Simulation summary

- TiCl2 on Si-terminated C54-TiSi2(111): r²SCAN+rVV10//rev-vdW-DF2 (remark: the same calculation in rev-vdW-DF2 missed its lab check; some starts fell apart, so it may be short-lived) formation energy, ΔE_form, using solid Ti, HCl gas and H2 gas as references -3.73 eV